Simulation summary

1. low-density a-InGaZnO$_4$ (ρ = 5.24 g/cm³), Ga atom (bonded to 3 O and 1 H; to 4 O without the defect; 1.58 Å from the defect) at an O vacancy holding one H (charge +1; as H on metal; the missing O was bonded to 1 Ga and 2 Zn; nearest metals Ga at 1.6 Å, Zn at 2.0 Å, Zn at 2.1 Å, Zn at 3.4 Å and Ga at 3.6 Å): HSE06 on r2SCAN geometries (remark: such values missed their lab check; a learned potential made the glass) ⁷¹Ga NMR quadrupolar coupling parameter C_Q 22.7 MHz
2. hydroxylated (101) face of α-cristobalite (SiO$_2$) bearing 4.9 Q³ silanols per nm², etch step (*O)2SiF2 + H2O(g) + H2O(g) → (*O)SiF2(OH) + *OH + H2O(g) (H2O breaking the Si-O back bond, with a second H2O as the proton's relay; once the site has reacted with 1 HF), cell area 1.63 nm²: HSE06-D3(BJ)//r2SCAN+rVV10 (remark: r2SCAN+rVV10 missed its lab check on barriers; a higher saddle may lie on the way; the saddle covers only a later part of the step; the saddle covers only part of the step) activation energy E$_a$ with respect to the adsorbed reactant state 0.98 eV, transition state energy E$_{TS}$ referenced to the free reactants -0.36 eV, transition-state energy relative to the adsorbed products 0.38 eV, ΔE$_{overall}$ (maximum of later-state minus earlier-state energy, incl. desorption) 1.19 eV
3. cyclo[C(C(CH$_2$)(CH$_3$))CHCHC(CH$_3$)CHCH]/Ru(10-11) adsorption system: detailed balance with unit sticking on rev-vdW-DF2 (remark: this method missed its lab check on binding energies) log10 k$_{des}$ (s⁻¹) at 200 °C -24.5, log10 k$_{des}$ (s⁻¹) at 300 °C -16.7, log10 k$_{des}$ (s⁻¹) at 400 °C -11.2
4. amorphous HfO$_2$ surface bearing 6.7 OH groups per nm², reaction O-H* + HfCp(NMe2)3 → O-Hf(C5H5)(NMe2)2* + HNMe2 (HfCp(NMe2)3 = (cyclopentadienyl)tris(dimethylamido)hafnium) at a full inhibitor layer of acetylacetone (enol) (bound by Hacac + OH* → C5H7O2* + H2O; 3.3 per nm²), surface cell area 1.19 nm²: ωB97M-V//r2SCAN+rVV10 (remark: not checked against measurements; a higher saddle may lie on the way; a surface atom is drawn up, over an unknown barrier; an unconfirmed saddle; one patch of a glass that a learned potential made) ΔE$_{TS}$ (vs. separated reactants) 1.63 eV, reaction barrier from the adsorbed state 2.51 eV, transition-state destabilization by the inhibitor (positive if raised), inhibited minus uninhibited surface at their respective best sites 3.44 eV